Calculated properties

formula	symmetry	system	observed	method	remark	result
squaric acid (C4H2O4)	-	-	-	r2SCAN+rVV10	-	C 2p orbital occupancy per atom 2.2; centroid of the occupied C 2p PDOS (E_VBM = 0) -6.19 eV; H 1s orbital occupancy per atom 0.4; centroid of the occupied H 1s PDOS (E_VBM = 0) -9.52 eV; O 2p orbital occupancy per atom 4.7; centroid of the occupied O 2p PDOS (E_VBM = 0) -4.86 eV
scandium tellurite (Sc2(TeO3)3)	P2_1/c, no. 14	-	-	r2SCAN shifted to the HSE06 gap	-	n (λ = 589 nm, E at 6° to c) 2.00; refractive index n for 589 nm light polarised nearly normal to the b–c plane 2.07; refractive index along the b axis at 589 nm 2.07
MgIn3Ga2	C2/m	-	-	r2SCAN	-	E_form -0.01 eV/atom
C7H5FN2S	P2_1/c, no. 14	-	-	r2SCAN+rVV10	-	EFG V_zz (S) 17.7 ×10²¹ V/m²; (V_xx − V_yy)/V_zz at the S site 0.98; S quadrupolar coupling constant C_Q (absolute value) 29.7 MHz; maximum sulfur nuclear quadrupole resonance (NQR) frequency 17.1 MHz; EFG V_zz (F) 27.6 ×10²¹ V/m²; (V_xx − V_yy)/V_zz at the F site 0.15
ScPd2AuZn2	P-3m1, no. 164	-	-	r2SCAN	-	Pd quadrupolar coupling constant C_Q (absolute value) 34.9 MHz; maximum palladium nuclear quadrupole resonance (NQR) frequency 10.5 MHz; EFG V_zz (Zn) 0.33 ×10²¹ V/m²; (V_xx − V_yy)/V_zz at the Zn site 0.00; Zn quadrupolar coupling constant C_Q (absolute value) 0.977 MHz; maximum zinc nuclear quadrupole resonance (NQR) frequency 0.293 MHz
NbWPd	P4/nmm, no. 129	-	-	r2SCAN	-	EFG V_zz (Nb) 1.24 ×10²¹ V/m²; (V_xx − V_yy)/V_zz at the Nb site 0.00; Nb quadrupolar coupling constant C_Q (absolute value) 9.58 MHz; maximum niobium nuclear quadrupole resonance (NQR) frequency 1.60 MHz; EFG V_zz (W) -5.70 ×10²¹ V/m²; (V_xx − V_yy)/V_zz at the W site 0.00
ThNb3O9	P2_1/m, no. 11	-	-	r2SCAN	-	net magnetization 0.069 T; spin polarisation at the Fermi level 99 %
SrCuZnAl	R3m	-	-	r2SCAN	-	Cu 3d orbital occupancy per atom 9.8; Cu 3d-band center vs. E_F (occupied states) -3.48 eV; Zn 3d orbital occupancy per atom 10; Zn 3d-band center vs. E_F (occupied states) -7.75 eV; Al 3p orbital occupancy per atom 3.4; Al 3p-band center vs. E_F (occupied states) -2.55 eV
CaPdScO4	C2/c, no. 15	-	-	r2SCAN	-	Sc quadrupolar coupling constant C_Q (absolute value) 17.1 MHz; maximum scandium nuclear quadrupole resonance (NQR) frequency 3.44 MHz
Ti4PtC2	Cmcm, no. 63	-	-	r2SCAN	-	volume per atom 13.1 A^3/atom
Rb3KNp2Te6	C2/m, no. 12	-	-	r2SCAN+rVV10 shifted to the HSE06 gap	-	computed absorption threshold measured from the band-gap energy 0.20 eV; photon energy hν at the 10 per micron onset of direct absorption 1.86 eV; direct-transition absorption coefficient α(589 nm) 11 per μm; maximum theoretical PV efficiency for a 0.5-micrometer-thick absorber (direct absorption only) 26.5 %
Nb5Te8	C2/m, no. 12	-	-	r2SCAN+rVV10	-	D_calc 7.31 g/cm3
Zn2CoAsO6	C2/c, no. 15	-	-	HSE06	-	computed E_g^dir 4.36 eV; bandgap calculated with spin–orbit coupling (SOC) 4.24 eV
La2MgIr3Al4	P-4m2	-	-	r2SCAN	-	ħω_p (intraband, unscreened) 3.73 eV; minimum principal-axis bare plasma energy ħω_p,min 2.16 eV; first (lowest) plasmon energy 14.72 eV; −Re(ε)/Im(ε) at a wavelength of 633 nm 0.13; solar absorptance of an opaque sample 39 %; visible light transmission (VLT) through a 10 nm film 27 %
LaMgSb3	Pbcm, no. 57	-	-	r2SCAN+rVV10	-	E_form -0.73 eV/atom
HfIrGe	P-62m	193Ir Mössbauer spectrum	-	r2SCAN	-	mean IS (vs. metallic Ir) 0.93 mm/s
Sc4NiRh2Au	R-3m, no. 166	-	-	r2SCAN	-	Sc–Ni nearest-neighbor distance 2.71 angstrom; Sc–Rh nearest-neighbor distance 2.71 angstrom; Sc–Au nearest-neighbor distance 2.84 angstrom
La4CuAg	P4/mmm, no. 123	-	-	r2SCAN	-	Bader volume averaged over La sites 30.8 Å^3; Bader volume averaged over Cu sites 27.1 Å^3; Bader volume averaged over Ag sites 31.4 Å^3
C9H10BF3N3P	P2_1, no. 4	-	-	r2SCAN+rVV10	-	C46 1.0 GPa
cubic perovskite NdAlO3	Pm-3m	-	NdAlO3 (perovskite, R-3c): density 6.89 g/cm³ (from unit-cell volume)	r2SCAN	4f levels left out	convex hull distance ΔE_hull 21 meV per atom; D_calc 6.93 g/cm3
Zr3PdPt2In2Ga	Amm2	-	-	r2SCAN	-	C44 73.0 GPa; C55 84.6 GPa; C66 80.9 GPa
In2Ta3Cl9	C2/m, no. 12	-	-	r2SCAN+rVV10	-	energy separation between the two highest valence bands 1.09 eV
Pt2AuGe4	R-3m, no. 166	-	-	r2SCAN	-	plasma energy ħω_p 5.45 eV; rms electron group velocity at E_F 8.12 ×10⁵ m/s; ρ_0λ product 13.9 ×10⁻¹⁶ Ω m²; minimum plasma frequency 3.95 eV; largest intraband plasma frequency 6.07 eV; figure of merit ρλ along the optimal transport axis 11.4 ×10⁻¹⁶ Ω m²
NiMo6Se8	P1, no. 1	-	-	r2SCAN	-	volume per atom 20.9 A^3/atom
U2SiO8·2H2O	Fddd, no. 70	-	-	r2SCAN with spin–orbit coupling	-	magnitude of the valence-band spin splitting 0.00 meV; valence-band linear Rashba/Dresselhaus spin-splitting coefficient 0.00 eV Å; conduction-band spin splitting 0.00 meV; spin-splitting parameter α of the conduction band 0.00 eV Å
Sr2Pd4P3	I-4m2, no. 119	-	-	r2SCAN	-	width of the hyperbolic frequency range 0.00 eV; avg. Im ε_inter for λ from 800 to 2500 nm 22
Ni4IrCu	C2/m, no. 12	-	-	r2SCAN	-	electronic density of states N(E_F) with SO coupling 1.15 per eV per atom; binding energy per atom relative to free atoms (SOC included) 4.73 eV/atom
tungsten aluminum boride MAB phase	-	-	-	r2SCAN	-	volume per atom 11.5 A^3/atom
Remeika phase Pr3Rh4Sn13	-	-	-	r2SCAN	-	C11 168 GPa; C12 53.7 GPa; C44 46.1 GPa
YMgCu2	Amm2	-	-	r2SCAN	-	average Y Bader charge 1.58 e; average Mg Bader charge 1.41 e; average Cu Bader charge -1.49 e
V4InGaC2	P-6m2, no. 187	-	-	r2SCAN	-	imaginary part of the interband dielectric function at 0.5 eV 33; imaginary part of the interband dielectric function at 0.75 eV 40; imaginary part of the interband dielectric function at 1 eV 24; imaginary part of the interband dielectric function at 1.25 eV 16; imaginary part of the interband dielectric function at 1.5 eV 16; imaginary part of the interband dielectric function at 2 eV 24
cobalt dioxide (CoO2)	Pnnm, no. 58	-	-	r2SCAN+U	-	Co–O nearest-neighbor distance 1.86 angstrom